Calculations on Ti2VSi2 in #127 with PBEsol+DMFT yield a largest lasting moment of a d shell in the paramagnet of 0.291 μB, a largest instantaneous moment of a d shell of 1.945 μB and a mass enhancement of the quasiparticles of 1.264.
With PBEsol+DMFT, we obtain for TaIrCo4 in #216 (-0.75% (001) biaxial strain) a largest lasting moment of a d shell in the paramagnet of 0.517 μB, a largest instantaneous moment of a d shell of 1.515 μB and a mass enhancement of the quasiparticles of 1.713.
Calculations on Be4FePb in #216 with PBEsol+DMFT yield a largest lasting moment of a d shell in the paramagnet of 0.138 μB, a largest instantaneous moment of a d shell of 1.649 μB and a mass enhancement of the quasiparticles of 1.178.
Calculations on PdCuPSeS in #36 with PBEsol+DMFT yield a largest lasting moment of a d shell in the paramagnet of 0.010 μB, a largest instantaneous moment of a d shell of 0.921 μB and a mass enhancement of the quasiparticles of 1.019.
Calculations on VSn2PtS8 in #164 (in the VSn2PtSe8 lattice) with PBEsol+DMFT yield a largest lasting moment of a d shell in the paramagnet of 1.210 μB, a largest instantaneous moment of a d shell of 1.983 μB and a mass enhancement of the quasiparticles of 2.309.
Calculations on CrCo3 in #139 (+0.5% (001) biaxial strain) with PBEsol+DMFT yield a largest lasting moment of a d shell in the paramagnet of 0.482 μB, a largest instantaneous moment of a d shell of 2.071 μB and a mass enhancement of the quasiparticles of 1.651.
With PBEsol+DMFT, we obtain for Ru4CoAl5 in #123 (in the Cu4CoAl5 lattice) a largest lasting moment of a d shell in the paramagnet of 0.154 μB, a largest instantaneous moment of a d shell of 1.387 μB and a mass enhancement of the quasiparticles of 1.216.
Calculations on NaMnPO5 in #2 (+3% [001]/[010] shear strain) with PBEsol+DMFT yield a largest lasting moment of a d shell in the paramagnet of 2.887 μB and a largest instantaneous moment of a d shell of 3.085 μB.
Calculations on SrRu2Ga5 in #71 with PBEsol+DMFT yield a largest lasting moment of a d shell in the paramagnet of 0.089 μB, a largest instantaneous moment of a d shell of 1.431 μB and a mass enhancement of the quasiparticles of 1.093.
Calculations on Mn3FePd2Ni6 in Pmm2 with PBEsol+DMFT yield a largest lasting moment of a d shell in the paramagnet of 3.621 μB and a largest instantaneous moment of a d shell of 3.762 μB.
With PBEsol+DMFT, we obtain for Nb8Co4SnSb3 in #8 a largest lasting moment of a d shell in the paramagnet of 0.246 μB, a largest instantaneous moment of a d shell of 1.764 μB and a mass enhancement of the quasiparticles of 1.271.
With PBEsol+DMFT, we obtain for La4Co3Zn in Pmm2 a largest lasting moment of a d shell in the paramagnet of 0.532 μB, a largest instantaneous moment of a d shell of 1.541 μB and a mass enhancement of the quasiparticles of 1.422.
Calculations on IrCo2PdGa4 in R-3m with PBEsol+DMFT yield a largest lasting moment of a d shell in the paramagnet of 0.556 μB, a largest instantaneous moment of a d shell of 1.454 μB and a mass enhancement of the quasiparticles of 1.818.
Calculations on RuI3 in P-31m with PBEsol+DMFT yield a largest lasting moment of a d shell in the paramagnet of 0.589 μB, a largest instantaneous moment of a d shell of 1.471 μB and a mass enhancement of the quasiparticles of 1.622.
With PBEsol+DMFT, we obtain for CoPt2Pd2 in #139 (P = 5 GPa) a largest lasting moment of a d shell in the paramagnet of 1.283 μB, a largest instantaneous moment of a d shell of 1.802 μB and a mass enhancement of the quasiparticles of 1.993.
With PBEsol+DMFT, we obtain for Co5PdAl6 in Cmmm a largest lasting moment of a d shell in the paramagnet of 0.283 μB, a largest instantaneous moment of a d shell of 1.348 μB and a mass enhancement of the quasiparticles of 1.535.
Calculations on W3Ni in #223 with PBEsol+DMFT yield a largest lasting moment of a d shell in the paramagnet of 0.101 μB, a largest instantaneous moment of a d shell of 1.091 μB and a mass enhancement of the quasiparticles of 1.111.
Calculations on BaMoWO6 in #162 with PBEsol+DMFT yield a largest lasting moment of a d shell in the paramagnet of 1.113 μB, a largest instantaneous moment of a d shell of 1.893 μB and a mass enhancement of the quasiparticles of 1.735.
With PBEsol+DMFT, we obtain for MnGa2Al6 in #174 a largest lasting moment of a d shell in the paramagnet of 0.293 μB, a largest instantaneous moment of a d shell of 1.897 μB and a mass enhancement of the quasiparticles of 1.159.
Calculations on CrSBr in #59 with PBEsol+DMFT yield a largest lasting moment of a d shell in the paramagnet of 3.130 μB and a largest instantaneous moment of a d shell of 3.333 μB.
With PBEsol+DMFT, we obtain for Ti2NbCu6Al3 in #123 (-1.5% (001) biaxial strain) a largest lasting moment of a d shell in the paramagnet of 0.414 μB, a largest instantaneous moment of a d shell of 1.756 μB and a mass enhancement of the quasiparticles of 1.300.
With PBEsol+DMFT, we obtain for Co8Fe4AlSi3 in #221 (+1.5% (001) biaxial strain) a largest lasting moment of a d shell in the paramagnet of 2.512 μB and a largest instantaneous moment of a d shell of 2.725 μB.
With PBEsol+DMFT, we obtain for CuO2F in #20 a largest lasting moment of a d shell in the paramagnet of 0.091 μB, a largest instantaneous moment of a d shell of 0.915 μB and a mass enhancement of the quasiparticles of 1.461.
Calculations on ZrCo2As2 in #164 with PBEsol+DMFT yield a largest lasting moment of a d shell in the paramagnet of 0.215 μB, a largest instantaneous moment of a d shell of 1.416 μB and a mass enhancement of the quasiparticles of 1.328.
With PBEsol+DMFT, we obtain for MoW2Se3Te3 in #156 a largest lasting moment of a d shell in the paramagnet of 0.119 μB, a largest instantaneous moment of a d shell of 1.815 μB and a mass enhancement of the quasiparticles of 1.050.
With PBEsol+DMFT, we obtain for Co3Pd in #59 (in the Co3Ni lattice) a largest lasting moment of a d shell in the paramagnet of 0.797 μB, a largest instantaneous moment of a d shell of 1.601 μB and a mass enhancement of the quasiparticles of 2.149.
With PBEsol+DMFT, we obtain for Cr3Au5 in #65 (P = 6 GPa) (remark: not the ground state) a largest lasting moment of a d shell in the paramagnet of 4.430 μB and a largest instantaneous moment of a d shell of 4.500 μB.
With PBEsol+DMFT, we obtain for LaMnNP in #129 (+3% (001) biaxial strain) a largest lasting moment of a d shell in the paramagnet of 0.635 μB, a largest instantaneous moment of a d shell of 1.974 μB and a mass enhancement of the quasiparticles of 1.760.
Calculations on γ''-NbNi3 in I4/mmm with PBEsol+DMFT yield a largest lasting moment of a d shell in the paramagnet of 0.056 μB, a largest instantaneous moment of a d shell of 1.744 μB and a mass enhancement of the quasiparticles of 1.261.
Calculations on MnAu2Sn in #225 (uniaxially strained by +1.5% along [111]) with PBEsol+DMFT yield a largest lasting moment of a d shell in the paramagnet of 3.796 μB and a largest instantaneous moment of a d shell of 3.878 μB.
Calculations on Ir2Ni12CuAg in #65 with PBEsol+DMFT yield a largest lasting moment of a d shell in the paramagnet of 0.310 μB, a largest instantaneous moment of a d shell of 1.046 μB and a mass enhancement of the quasiparticles of 1.900.
Calculations on Rb2MnBr4 in #69 (uniaxially strained by +2% along [001], zero transverse strain) with PBEsol+DMFT yield a largest lasting moment of a d shell in the paramagnet of 4.857 μB and a largest instantaneous moment of a d shell of 4.871 μB.